Cs2FI (P4/mbm, No. 127), selenium substituting for iodine, 1 in 8; HSE06@PBE; calculated largest energy gap near the Fermi level 2.188 eV; calculated HOMO-LUMO gap 1.723 eV; net spin magnetisation per cell 1 μB; largest local magnetic moment (spin contribution) 0.330 μB
LaB2O4Cl (P-1), F substituting for O (site 3 of 4), 1 in 16; PBEsol; calculated largest energy gap near the Fermi level 3.379 eV; calculated HOMO-LUMO gap 0.998 eV